Compound  Space group  Method  net magnetic moment μ [Bohr magnetons per atom]
ZnSnP2 (zinc tin diphosphide)  P-42c  DFT (r2SCAN)  0.00
CoRhAs  Pnma  DFT (r2SCAN)  0.00